Simulation summary

At the rev-vdW-DF2 level, the band of the bend of OH bonded to Si (mixed with the Si-O stretch of OH bonded to Si; motion of the slab's own bonds; 4 modes per cell) at the reacting site before the step La-O-H* + HfCl4 → La-O-HfCl3* + HCl (earlier: LaCp3 binds at O-H and loses Cp as CpH, then H2O replaces the grafted group's Cp with OH, releasing CpH (twice)) on α-cristobalite SiO2(101) with 4.9 single silanols per nm² (1.6 nm² cell) (remark: such values missed their lab check in r2SCAN+rVV10; other bonds also changed, which the equation doesn't show) shows an intensity-weighted ⟨ν̃_harm⟩ of 942 1/cm.